First-principles data

Compound	Symmetry	Case	Functional	Remark	Result
HfSi5N8	Pm	-	GFN1-xTB (tight binding)	-	orientationally averaged effective hole mass (harmonic average) 2.495 mₑ
Hf<sub>3</sub>Zr<sub>3</sub>Ge<sub>2</sub>O<sub>16</sub>	C2	-	GGA-PBE	-	orientationally averaged effective hole mass (harmonic average) 1.991 mₑ
β-tridymite SiO2	P63/mmc	-2.4% uniaxial strain along [11-20]	r²SCAN	doubtful	orientationally averaged effective hole mass (harmonic average) 1.487 mₑ
InAlSb<sub>2</sub>	R3m	biaxially strained by +1.5% in the (0001) plane	GGA-PBEsol	-	orientationally averaged effective hole mass (harmonic average) 0.059 mₑ; elastic strain energy 4.340 meV/atom; average in-plane stress (tensile positive) 1.432 GPa
SnSi3O8	P3m1	-	GGA-PBEsol	-	orientationally averaged effective hole mass (harmonic average) 2.146 mₑ
Ga<sub>2</sub>SeS	P-6m2	-	rev-vdW-DF2	-	orientationally averaged effective hole mass (harmonic average) 0.288 mₑ
Ruddlesden–Popper KLaTiO<sub>4</sub>	-	+1.6% (001) biaxial strain, out-of-plane dimension fixed	LDA	doubtful	orientationally averaged effective hole mass (harmonic average) 5.694 mₑ
pyrochlore Pb<sub>2</sub>Nb<sub>2</sub>O<sub>7</sub>	-	biaxially strained by -0.8% in the (001) plane	GGA-PBE	doubtful	orientationally averaged effective hole mass (harmonic average) 1.865 mₑ